Computed values

1. Sr2Zn2BiSbF2 (space group P4mm, #99): HSE12s calculated band gap E_g 0.51 eV